{"formula": "unsupported 6-cation-layer (001) slab cleaved from ferroelectric o-HfO₂ (Pca21)", "case": "polar axis c, with 2 × (OH⁻ added on the positive face and H⁺ added on the negative face) per 26 Å² cell, faces named by its polarization as cut", "xc": "PBEsol on r2SCAN+rVV10 geometries", "remark": "not checked against measurements; the film left that phase as it relaxed, and what it became depends on the search; sensitive to the arrangement of H", "ΔE_vac (P+ surface minus P− surface) [eV]": 0.00}
{"formula": "unsupported 6-cation-layer (001) slab cleaved from ferroelectric o-Hf₀.₅Zr₀.₅O₂ (Pca21)", "case": "polar axis c, Hf and Zr in alternate planes, at +3% biaxial strain, with 1 × (OH⁻ added on the positive face and H⁺ added on the negative face) per 28 Å² cell", "xc": "PBEsol on r2SCAN+rVV10 geometries", "remark": "not checked against measurements; sensitive to the arrangement of H", "ΔE_vac (P+ surface minus P− surface) [eV]": 0.71}
{"formula": "unsupported 6-cation-layer (001) slab cleaved from ferroelectric o-ZrO₂ (Pca21)", "case": "polar axis along c, uptake of 1 H₂O per face per 27 Å² cell, face polarity as cut", "xc": "HSE06 on r2SCAN+rVV10 geometries", "remark": "not checked against measurements; the film left that phase as it relaxed, and what it became depends on the search; sensitive to the arrangement of H", "ΔE_vac (P+ surface minus P− surface) [eV]": -0.09}